Computed values

Calculations on ZrMoSeSTe2 (space group P3m1, no. 156) with PET-OMat-S (machine-learned potential) (remark: doubtful: it includes the strain energy of another functional's geometry) yield an energy of formation of -0.68 eV/atom.

With r2SCAN+rVV10, we obtain for Nb2WMoS8 (space group Pmm2, no. 25) an energy of formation of -1.13 eV/atom.

Calculations on silver(I) sulfide (space group Fm-3m, no. 225) with MACE-MPA-0 (machine-learned potential) yield an energy of formation of 0.00 eV/atom. When Ag2S (P21/c) is measured, the formation enthalpy is -0.11 eV/atom (298 K).

Calculations on Mg3Cd3S5Se (space group P3m1, no. 156) with DFT-r2SCAN yield an energy of formation of -1.22 eV/atom.

With MACE-MPA-0+D3(BJ) (machine-learned potential), we obtain for AsTaO4 (space group Cmmm, no. 65) (initialized in the P-1 phase) an energy of formation of -2.15 eV/atom.

Calculations on PbCdTe2 (space group P3m1, no. 156) with PBE+D3 yield an energy of formation of -0.38 eV/atom.

Calculations on TaNbN2 (space group Amm2) with DFT-PBEsol (remark: doubtful: it includes the strain energy of another functional's geometry) yield an energy of formation of -1.30 eV/atom.

Calculations on CdZn4S3Se2 (space group R3m) with DFT-PBEsol yield an energy of formation of -0.70 eV/atom.

Calculations on WMoGeSi3 (space group Amm2, no. 38) with DFT-PBEsol yield an energy of formation of -0.41 eV/atom.

Calculations on Zr4GeSb7 (space group Pm) with DFT-PBEsol yield an energy of formation of -0.64 eV/atom.

Calculations on Ce3SnO8 (space group C2/m, no. 12) with DFT-r2SCAN yield an energy of formation of -3.12 eV/atom.

With rev-vdW-DF2, we obtain for tin(II) oxide (space group Cmc21, no. 36) an energy of formation of -1.33 eV/atom. As measured, SnO (romarchite, P4/nmm) has a formation enthalpy of -285.8 kJ/mol.

With DFT-PBE, we obtain for Ir2Pd2Si3Ge (space group Pm, no. 6) an energy of formation of -0.57 eV/atom.

With PET-MAD-S 1.6 (machine-learned potential), we obtain for WS3 (space group P4/mbm) (remark: doubtful: it includes the strain energy of another functional's geometry) an energy of formation of -0.29 eV/atom.

Calculations on Pb3Hf3N8 (space group Imm2) with DFT-PBE (remark: doubtful) yield an energy of formation of -0.18 eV/atom.

Calculations on ReSTe (space group P-3m1, no. 164) with PBE+D3(BJ) yield an energy of formation of -0.06 eV/atom.